## polar orthorhombic (Pca21) Hf0.5Zr0.5O2 with Ti on 6.25% of the cation sites, (001) film at +3% biaxial strain, one quasi-random Hf15Zr15Ti2O64 cell
r²SCAN+rVV10 results
mean Bader charge of Ti: 2.36 e
mean Bader charge of Hf: 2.73 e
mean Bader charge of Zr: 2.69 e
mean Bader charge of O: -1.35 e